DFT results

HSE06 run on Ba6S5Te (space group C2/m), neutral H interstitial, 36-atom cell, from the pure elements (remark: doubtful: it includes the strain energy of another functional's geometry) finished: formation energy = 1.7 eV